According to LDA on r2SCAN+rVV10 geometries, a free-standing (001) slab of antipolar orthorhombic (Pbca) ZrO2 with 6 cation layers (10.1 × 5.3 × 5.1 Å cell setting, bare surfaces, 2 Zr replaced by Y in the topmost cation layer and 1 O removed from the slab per 53 Å² cell) (remark: the same calculation in r2SCAN+rVV10 missed its lab check; includes a lasting rearrangement of the host; the doped film is only metastable with the dopants in the middle; includes a rearrangement of a face with the dopants in the middle) has a ΔE_seg of Y from the middle of the slab (favorable if < 0) of -0.602 eV per Y.